Simulation summary

With r2SCAN, we obtain for MgIrO4 (P21/c) a shortest distance between two atoms of 1.886 Å.
With r2SCAN, we obtain for Sr5Ca2 (C2/c) a shortest distance between two atoms of 4.101 Å.
With HSE06, we obtain for RbBeI3 (C2/m) a shortest distance between two atoms of 2.378 Å.
With r2SCAN, we obtain for La2Rh2In3 (C2/m) a shortest distance between two atoms of 2.784 Å.